Calculated properties

HSE06 hybrid DFT gives TiN(001)/a-HfO2/TiN(001) stack with an interstitial O (interface 1, 9.0 Å from the electrode's outer plane, in the amorphous HfO2 film, 8.6×10¹³ /cm²) (remark: one site in one model; includes a wider rearrangement of the stack; a lone defect's would differ; only one void was searched; not checked against measurements) a defect formation energy for electrons exchanged with the electrode Fermi level, with respect to O2 molecules of -3.51 eV.